At the HSE06+BSE level, Li4RbCsCl6 (No. 12) shows a refractive index at λ = 589 nm from the Bethe–Salpeter equation of 1.810.
According to HSE06 hybrid DFT, AgCo3Ru2 (No. 123) (remark: doubtful: it relaxed to a cell whose proportions differ from the given one's by over 8%) has a D(E) averaged from about 0.2 eV below to about 0.2 eV above E_F of 0.328 states/eV per atom, a spin polarization around the Fermi energy of -22.48 %, a G_VRH of 61.81 GPa, a Young's modulus (Voigt–Reuss–Hill average) of 163.2 GPa, an elastic stiffness constant C11 of 268.3 GPa and an elastic stiffness constant C12 of 66.40 GPa.
At the MACE-MPA-0 (machine-learned potential) level, Pt2Ta (No. 63) (under uniaxial strain of +1.5% in the [100] direction, other dimensions fixed) (remark: without LO-TO splitting) shows a top zone-centre optical mode of 162 cm^-1.
At the DFT-LDA level, Zn2SiO4 (No. 121) shows a ΔE_f of -2.39 eV/atom. In the lab, Zn2SiO4 (R-3) shows a formation enthalpy of -1636.7 kJ/mol (298 K).
According to HSE06 hybrid DFT, α-quartz GeO2 ((0001) in-plane biaxial strain of -1.5%) has a lowest optical phonon frequency at Γ (imaginary shown as negative) of 122.8 cm^-1.
According to r2SCAN meta-GGA, W3Nb2V (No. 123) has a cell length a of 3.180 Å, a lattice parameter c of 9.512 Å, a density of 13.61 g/cc and an average nearest-neighbor distance ⟨d_NN⟩ of 2.737 Å.
At the r2SCAN meta-GGA level, In4NPAs2 (No. 160) (remark: without LO-TO splitting) shows a top zone-centre optical mode of 504 cm^-1.
At the rev-vdW-DF2 level, calcium titanate-type Al2MgO4 (under uniaxial strain of +2.25% in the [100] direction, other dimensions fixed) shows a computed energy gap of 5.13 eV.